First-principles data

| Compound | Space group | Theory | Result |
|---|---|---|---|
| CoTaGe2 | P4/nmm | DFT-HSE06 | elastic constant C33 291.7 GPa; elastic constant C44 136.6 GPa; Poisson's ratio (Hill average) 0.240; longitudinal speed of sound in a polycrystal 5.565 km/s; transverse speed of sound in a polycrystal 3.255 km/s; elastic Debye temperature 441.3 K |
| Y2La2Ge2O | I4/mmm | DFT-r2SCAN | elastic constant C33 133.2 GPa; elastic constant C44 28.57 GPa; Poisson's ratio (Hill average) 0.271; longitudinal speed of sound in a polycrystal 4.761 km/s; transverse speed of sound in a polycrystal 2.669 km/s; elastic Debye temperature 304.8 K |
| MoPt2Al4 | R-3m | DFT-r2SCAN | elastic constant C33 274.1 GPa; elastic constant C44 71.53 GPa; Poisson's ratio (Hill average) 0.309; longitudinal speed of sound in a polycrystal 5.469 km/s; transverse speed of sound in a polycrystal 2.875 km/s; elastic Debye temperature 383.2 K |
| V4W4Ta | I4/mmm | DFT-PBEsol | elastic constant C33 379.1 GPa; elastic constant C44 54.56 GPa; Poisson's ratio (Hill average) 0.379; longitudinal speed of sound in a polycrystal 4.907 km/s; transverse speed of sound in a polycrystal 2.167 km/s; elastic Debye temperature 297.8 K |
| Ga3Zn3Hf | R-3m | DFT-HSE06 | elastic constant C33 151.3 GPa; elastic constant C44 37.13 GPa; Poisson's ratio (Hill average) 0.246; longitudinal speed of sound in a polycrystal 4.409 km/s; transverse speed of sound in a polycrystal 2.558 km/s; elastic Debye temperature 321.1 K |
| Sc2MoO6 | I-42m | DFT-HSE06 | elastic constant C33 266.5 GPa; elastic constant C44 55.87 GPa; Poisson's ratio (Hill average) 0.332; longitudinal speed of sound in a polycrystal 7.444 km/s; transverse speed of sound in a polycrystal 3.737 km/s; elastic Debye temperature 542.8 K |
| SnGeSe3 | P-31m | r2SCAN+rVV10 | elastic constant C33 34.13 GPa; elastic constant C44 8.36 GPa; Poisson's ratio (Hill average) 0.303 |
| Ga2TlAg3Se6 | I-4 | DFT-r2SCAN | elastic constant C33 62.37 GPa; elastic constant C44 19.52 GPa; Poisson's ratio (Hill average) 0.369; longitudinal speed of sound in a polycrystal 3.497 km/s; transverse speed of sound in a polycrystal 1.593 km/s; elastic Debye temperature 179.8 K |
| VAg3SSe3 | R3m | DFT-HSE06 | elastic constant C33 31.27 GPa; elastic constant C44 11.45 GPa; Poisson's ratio (Hill average) 0.312; longitudinal speed of sound in a polycrystal 2.637 km/s; transverse speed of sound in a polycrystal 1.379 km/s; elastic Debye temperature 148.3 K |
| Cu3HgS3Te | P3m1 | DFT-PBEsol | elastic constant C33 143.5 GPa; elastic constant C44 14.63 GPa; Poisson's ratio (Hill average) 0.408; longitudinal speed of sound in a polycrystal 3.940 km/s; transverse speed of sound in a polycrystal 1.556 km/s; elastic Debye temperature 192.4 K |
| NiTa2Si2 | P4/mbm | DFT-r2SCAN | elastic constant C33 298.9 GPa; elastic constant C44 154.3 GPa; Poisson's ratio (Hill average) 0.294; longitudinal speed of sound in a polycrystal 5.652 km/s; transverse speed of sound in a polycrystal 3.054 km/s; elastic Debye temperature 419.4 K |
| Zr6Ge2N | P-31m | DFT-r2SCAN | elastic constant C33 188.2 GPa; elastic constant C44 24.39 GPa; Poisson's ratio (Hill average) 0.364; longitudinal speed of sound in a polycrystal 4.775 km/s; transverse speed of sound in a polycrystal 2.209 km/s; elastic Debye temperature 270.8 K |